Computed values

- diamond (carbon), substitutional Al impurity neighboring a substitutional Be impurity, charge +1, spin 1, about C3v symmetry, nucleus: Al with 1 Be at 1.94 Å and 6 C at 1.96 to 2.14 Å, part of the defect, 1.96 Å from the atom with the most spin: PBEsol on HSE06 geometries aluminum-27 nuclear quadrupole coupling eQV_zz/h -4.98 MHz, Voronoi spin population of the atom 0.086 electrons
- alpha-alumina, vanadium dopant on an Al site, charge 0, spin 1, about C3 symmetry, nucleus: Al with 6 O at 1.84 to 1.98 Å, 3.24 Å from the atom with the most spin, mean of 3 alike: r2SCAN on HSE06 geometries aluminum-27 nuclear quadrupole coupling eQV_zz/h 2.24 MHz, Voronoi spin population of the atom 0.003 electrons
- wurtzite AlN [P63mc], S on N's site next to Si on Al's site, charge +1, spin 1/2, about Cs symmetry, nucleus: Al with 4 N at 1.87 to 1.90 Å, 4.94 Å from the atom with the most spin, mean of 2 alike: PBEsol on HSE06 geometries aluminum-27 nuclear quadrupole coupling eQV_zz/h 1.86 MHz, Voronoi spin population of the atom 0.008 electrons
- zircon-type ZrSiO4, Al dopant on a Si site neighboring a F dopant on an O site, charge -1, spin 1/2, about Cs symmetry, nucleus: Al with 3 O at 1.70 to 1.71 Å and 1 F at 1.74 Å, part of the defect, 3.86 Å from the atom with the most spin: r2SCAN on HSE06 geometries (remark: the sign means little, as η is near 1) aluminum-27 nuclear quadrupole coupling eQV_zz/h 14.3 MHz
- α-quartz germanium dioxide, Al dopant on a Ge site neighboring a Hf dopant on a Ge site, charge 0, spin 1/2, about C1 symmetry, nucleus: Al with 4 O at 1.71 to 1.81 Å, part of the defect, 1.81 Å from the atom with the most spin: HSE06 (remark: HSE06, which gave the structure, may spread the hole too far) aluminum-27 nuclear quadrupole coupling eQV_zz/h 13.8 MHz, quadrupolar asymmetry parameter ηQ 0.59, Voronoi spin population of the atom -0.013 electrons, s-orbital spin population in the atom's PAW sphere -0.003 electrons, spin-up minus spin-down p occupation in the atom's PAW sphere -0.007 electrons, d contribution to the site's PAW-sphere spin magnetisation -0.003 electrons
- h-boron nitride [P6_3/mmc], Al dopant on a B site neighboring a C dopant on a B site, at the measured lattice, charge 0, spin 1/2, about C1 symmetry, nucleus: Al with 4 N at 1.75 to 2.09 Å, part of the defect, 2.72 Å from the atom with the most spin: r2SCAN on HSE06 geometries aluminum-27 nuclear quadrupole coupling eQV_zz/h 17.1 MHz, Voronoi spin population of the atom 0.023 electrons